First-principles data

Crystal & System & Theory & Remark & Result \\
\hline
amorphous HfO2 with 6.7 OH per nm² & reaction O-H* + Ru(tmm)(CO)3 → O-Ru(CO)3(tmm·H)* (Ru(tmm)(CO)3 = tricarbonyl(trimethylenemethane)ruthenium) at a full inhibitor layer of 3-hexyne (bound by hexyne + H* → C6H11*; 2.5 per nm²), 1.19 nm² cell, gas at 10 Pa & transition-state theory on rev-vdW-DF2//r²SCAN+rVV10 & not checked against measurements; one patch of a glass that a learned potential made; the product can fall back, so it assumes a further step that takes 1 s; with estimated vibrations & log10 of the net rate per site in s⁻¹, ignoring competing reactions (150 °C) -29.4; log10 of the net rate per site in s⁻¹, ignoring competing reactions (250 °C) -26.2; log10 of the net rate per site in s⁻¹, ignoring competing reactions (350 °C) -24.3 \\
clean Cu(111) & reaction [I]* + HfCp(NMe2)3 → NMe2* + [I]Hf(C5H5)(NMe2)2 (HfCp(NMe2)3 = (cyclopentadienyl)tris(dimethylamido)hafnium) at a full inhibitor layer of iodoethane (bound by EtI → C2H5* + I*; 2.7 per nm²), supercell area 1.48 nm², p$_{gas}$ = 10 Pa & transition-state theory on r²SCAN+rVV10 & not checked against measurements; from a constrained structure, not a true saddle; with estimated vibrations & log10 of the net rate per site in s⁻¹, ignoring competing reactions (150 °C) -15.6; log10 of the net rate per site in s⁻¹, ignoring competing reactions (250 °C) -13.1; log10 of the net rate per site in s⁻¹, ignoring competing reactions (350 °C) -11.4 \\
OH-terminated amorphous Al$_{2}$O$_{3}$ (7.2 OH nm⁻²) & reaction C4H12NOSi* + H2O → C4H13NOSi + OH* at a full inhibitor layer of bis(dimethylamino)dimethylsilane (bound by SiMe2(NMe2)2 + H* → SiC4H12N* + C2H7N; 1.8 per nm²), supercell area 1.11 nm², p$_{gas}$ = 10 Pa & transition-state theory on optB88-vdW//r²SCAN+rVV10 & r2SCAN+rVV10 missed its lab check on layers' densities and losses; one patch of a glass that a learned potential made; the slab has a lower form & log10 of the net rate per site in s⁻¹, ignoring competing reactions (150 °C) -6.1; log10 of the net rate per site in s⁻¹, ignoring competing reactions (250 °C) -3.8; log10 of the net rate per site in s⁻¹, ignoring competing reactions (350 °C) -2.9; log10 of the net rate per site in s⁻¹, ignoring competing reactions (450 °C) -2.4 \\
amorphous Si$_{3}$N$_{4}$ with 4.3 × 10¹⁴ F/cm² and 4.3 × 10¹⁴ NH/cm² & reaction Mo(CO)6 → Mo(CO)5* + CO, supercell area 1.16 nm², p$_{gas}$ = 10 Pa & transition-state theory on HSE06-D3(BJ)//r²SCAN+rVV10 & r2SCAN+rVV10 missed its lab check on sticking probabilities; its edge-sharing tetrahedra may be unusually reactive; one patch of a glass that a learned potential made; the slab has a lower form & log10 of the net rate per site in s⁻¹, ignoring competing reactions (150 °C) -7.9; log10 of the net rate per site in s⁻¹, ignoring competing reactions (250 °C) -6.4; log10 of the net rate per site in s⁻¹, ignoring competing reactions (350 °C) -5.3; log10 of the net rate per site in s⁻¹, ignoring competing reactions (450 °C) -4.5 \\
amorphous SiO2 with 4.1 OH per nm² & reaction O-[C3H9Si]* + Ir(acac)3 → O-Ir(acac)2* + [C3H9Si]acac (Ir(acac)3 = tris(acetylacetonato)iridium) at a full inhibitor layer of (dimethylamino)trimethylsilane (bound by SiMe3(NMe2) + H* → SiC3H9* + C2H7N; 2.8 per nm²), 1.45 nm² cell, gas at 10 Pa & transition-state theory on rev-vdW-DF2//r²SCAN+rVV10 & not checked against measurements; crowded by its periodic images; from a constrained structure, not a true saddle; one patch of a glass that a learned potential made; the final products' energy is unknown; the slab has a lower form; with estimated vibrations & log10 of the net rate per site in s⁻¹, ignoring competing reactions (150 °C) -58.6; log10 of the net rate per site in s⁻¹, ignoring competing reactions (250 °C) -48.3; log10 of the net rate per site in s⁻¹, ignoring competing reactions (350 °C) -41.3 \\
bare TiN(100) & reaction RuCp2 → C10H9Ru* + H* (by C-H scission, on the surface's metal atoms; RuCp2 = bis(cyclopentadienyl)ruthenium) at a full inhibitor layer of bis(dimethylamino)dimethylsilane (bound by SiMe2(NMe2)2 → SiC4H12N* + C2H6N*; 1.1 per nm²), 1.78 nm² cell, gas at 10 Pa & transition-state theory on optB88-vdW//r²SCAN+rVV10 & not checked against measurements; assumes that the H is carried off; its electronic state is in doubt; with estimated vibrations & log10 of the net rate per site in s⁻¹, ignoring competing reactions (150 °C) -12.5; log10 of the net rate per site in s⁻¹, ignoring competing reactions (250 °C) -10.1; log10 of the net rate per site in s⁻¹, ignoring competing reactions (350 °C) -8.4 \\
clean Ru(0001) & reaction HfCpCl3 → Hf(C5H5)Cl2* + Cl* (HfCpCl3 = trichloro(cyclopentadienyl)hafnium) at a full inhibitor layer of (dimethylamino)trimethylsilane (bound by SiMe3(NMe2) → SiC5H14N* + ½ H2; 1.9 per nm²), less one molecule per cell,, supercell area 1.57 nm², p$_{gas}$ = 10 Pa & transition-state theory on optB88-vdW//r²SCAN+rVV10 & not checked against measurements; an unconfirmed saddle; the product can fall back, so it assumes a further step that takes 1 s; with estimated vibrations & log10 of the net rate per site in s⁻¹, ignoring competing reactions (150 °C) 0.6; log10 of the net rate per site in s⁻¹, ignoring competing reactions (250 °C) 0.6; log10 of the net rate per site in s⁻¹, ignoring competing reactions (350 °C) 0.6 \\
clean W(110) & reaction Hf(MeCp)2Me(OMe) → C14H19HfO* + H* (by C-H scission; Hf(MeCp)2Me(OMe) = methoxo(methyl)bis(methylcyclopentadienyl)hafnium) at a full inhibitor layer of ethanol (bound by EtOH → C2H5O* + ½ H2; 6.7 per nm²), supercell area 1.48 nm², p$_{gas}$ = 10 Pa & transition-state theory on optB88-vdW//r²SCAN+rVV10 & not checked against measurements; a product has no bond to the surface, and might desorb; an unconfirmed saddle; assumes that the H is carried off; its electronic state is in doubt; the inhibitors move aside, over an unknown barrier; with estimated vibrations & log10 of the net rate per site in s⁻¹, ignoring competing reactions (150 °C) -27.0; log10 of the net rate per site in s⁻¹, ignoring competing reactions (250 °C) -22.7; log10 of the net rate per site in s⁻¹, ignoring competing reactions (350 °C) -19.7 \\
Ge(100)-(2×1):H with one H per dimer atom & reaction Ge-H* + SiMe3(NMe2) → Ge-SiMe3* + HNMe2 (SiMe3(NMe2) = (dimethylamino)trimethylsilane), supercell area 1.28 nm², p$_{gas}$ = 10 Pa & transition-state theory on HSE06-D3(BJ)//r²SCAN+rVV10 & r2SCAN+rVV10 missed its lab check on sticking probabilities & log10 of the net rate per site in s⁻¹, ignoring competing reactions (150 °C) -6.9; log10 of the net rate per site in s⁻¹, ignoring competing reactions (250 °C) -5.9; log10 of the net rate per site in s⁻¹, ignoring competing reactions (350 °C) -5.3; log10 of the net rate per site in s⁻¹, ignoring competing reactions (450 °C) -4.8 \\
hydroxylated m-ZrO$_{2}$(-111) slab carrying 4.5 bridging OH per nm² & reaction [C5H7O2]* + Ru(tmm)(CO)3 → [C5H7O2]Ru(tmm)(CO)2* + CO (Ru(tmm)(CO)3 = tricarbonyl(trimethylenemethane)ruthenium) at a full inhibitor layer of acetylacetone (enol) (bound by Hacac + OH* → C5H7O2* + H2O; 3.0 per nm²), supercell area 1.33 nm², p$_{gas}$ = 10 Pa & transition-state theory on ωB97M-V//r²SCAN+rVV10 & not checked against measurements; from a constrained structure, not a true saddle; the final products' energy is unknown; with estimated vibrations & log10 of the net rate per site in s⁻¹, ignoring competing reactions (150 °C) -55.5; log10 of the net rate per site in s⁻¹, ignoring competing reactions (250 °C) -45.0; log10 of the net rate per site in s⁻¹, ignoring competing reactions (350 °C) -37.8 \\